formula & space group & case & functional & remark & density of states within about 0.4 eV of the Fermi level [states/eV per atom] \\
\hline
LaIr3B2 & P6/mmm & neutral La vacancy, 36-atom cell & r²SCAN+rVV10 & - & 0.351 \\
Au1 Ge1 Li2 & #216 & neutral V_Li (next to 4 Au and 4 Li), 32-atom supercell & LAK & - & 0.257 \\
Cu1 Se2 Zn1 & #160 & P_Se (next to 3 Cu and 1 Zn), 25% P doping & DFT (PBEsol) & - & 0.528 \\
Al2 As1 P1 & #123 & - & PBE+D3(BJ) & doubtful & 0.333 \\